- InScSe2 (P6_3/mmc): HSE03 computed band gap 0.4 eV
- Ga3N2P (P31m): r2SCAN ΔHf -0.4 eV/atom
- AsGa2Sb (P3m1), pressure: 2 GPa: r²SCAN0 computed band gap 1.0 eV; vs experiment: GaAs0.5Sb0.5 (alloy, F-43m) at ambient pressure: band gap 0.81 eV
- Hg2SnTe4Tl2 (C2/m): PET-OMAD-S (machine-learned potential) (remark: without LO-TO splitting) highest Γ-point phonon frequency 130 cm-1
- Ga4Ge4S3Te (Pm): rVV10 Hill shear modulus 19.43 GPa, Young's modulus (Voigt–Reuss–Hill average) 49.24 GPa, highest zone-center phonon frequency of the computed cell 292.8 cm-1, alloy formation enthalpy from the R-3m parent compounds GaGeTe and GaGeS 8.368 meV/atom, Poisson's ratio from the Hill-averaged bulk and shear moduli 0.267
- hexagonal cadmium(II) sulfide: SCAN0 computed minimum vertical band gap 3.021 eV; vs experiment: band gap 2.4 eV (295 K)
- TaWTi2C4 (R3m): PBEsol elastic stiffness coefficient c33 538.8 GPa, elastic stiffness coefficient c44 235.5 GPa, Poisson's ratio from the Hill-averaged bulk and shear moduli 0.226, speed of sound (longitudinal, polycrystalline) 7.590 km/s, polycrystalline transverse sound velocity 4.517 km/s, θD^el 685.5 K
- NiTa2Ti (P4mm): mBEEF ΔHf -0.1 eV/atom
- Au2LaSn2 (I4/mmm): HSE06 DOS within ~0.2 eV of EF 0.230 states/eV per atom
- Sc3Si5 (P-62m): HSE06 computed band gap 0.0 eV
- AuCsMgSSe (C2/m): r2SCAN static k value 9
- Al2BGa2Sb5 (R3m): PBEsol ΔHf 0.1 eV/atom
- GaInZr6 (Pm-3): r2SCAN DOS within ~0.2 eV of EF 1.057 states/eV per atom
- RbNaLi2S2 (P4mm): PBEsol static k value 9
- Nb2V3Fe (R-3m), -3% biaxial strain in the (0001) plane: PBEsol (remark: without LO-TO splitting) highest Γ-point phonon frequency 422 cm-1
- GaH4InNa2 (Amm2), ε_[001] = +1.6%, uniaxial: optB88-vdW energy relative to the unstrained structure 0.344 meV/atom, uniaxial stress (+ tensile, − compressive) 0.568 GPa